DFT results

| compound | symmetry | functional | result |
|---|---|---|---|
| Ta2VMo3 | P4/mmm, #123 | r²SCAN | resistivity times mean free path, ρλ (along c) 7.610 10⁻¹⁶ Ω m² |
| Zr6ScGa2P3 | C2/m, #12 | r²SCAN+D3(BJ)-ATM | formation energy -0.9 eV/atom |
| Mg3Ge2ZnO6 | Pm | HSE06+BSE | refractive index at 589 nm with excitons 2.326 |
| Ba3Zn2P4 | C2/m, #12 | HSE06 | formation energy -1.0 eV/atom |